formula & case & functional & remark & result \\
\hline
alpha-quartz silicon dioxide & C-F pair (C_Si–Fᵢ), total spin moment of 1 μB in the -2 charge state and 0 μB in the -3 charge state & DD-r²SCAN & it has rearranged away from the named sites; a lower electronic state was found; the pair isn't bound at some charges; an unsure charge correction; such values missed their lab check & vertical photoionisation energy for electron release from charge state -3 5.40 eV; Eem for hole capture at q = -3 (vertical, if radiative) 5.19 eV \\
monoclinic hafnium dioxide & Mg-H pair (Mg_Hf–Hᵢ), M_tot = 1 μ_B at q = -2, M_tot = 0 μ_B at q = -3, metastable state at q = -2 & r2SCAN meta-GGA & one charge is never the lowest (negative U); the pair isn't bound at some charges; such energies were too low in their lab check & vertical photoionisation energy for electron release from charge state -3 3.71 eV \\
θ-aluminium oxide & F on the O site (F_O), 3-fold Al-coordinated O site, mean distance 1.79 Å, total magnetic moment 0 μB for q = +1 and 1 μB for q = 0, metastable configuration for q = +1 & r2SCAN meta-GGA & one charge is never the lowest (negative U); such energies were too low in their lab check & vertical photoionisation energy for electron release from charge state 0 3.19 eV; Eem for hole capture at q = 0 (vertical, if radiative) 2.37 eV \\
zincblende SiGe & P-vacancy pair (P_Si–V_Ge), atomically ordered alloy, net magnetization 0 μB/cell (q = -1), 1 μB/cell (q = -2) & HISS & the same atoms are lower as another defect; a lower electronic state was found; such values missed their lab check & vertical photoionisation energy for electron release from charge state -2 0.36 eV; Eem for hole capture at q = -2 (vertical, if radiative) 0.99 eV \\
w-aluminium nitride & Re on the Al site (Re_Al), M_tot = 5 μ_B at q = -1, M_tot = 4 μ_B at q = -2, metastable state at q = -2 & HSE06 hybrid DFT & such energies were too low in their lab check & vertical photoionisation energy for electron release from charge state -2 1.27 eV; Eem for hole capture at q = -2 (vertical, if radiative) 4.32 eV \\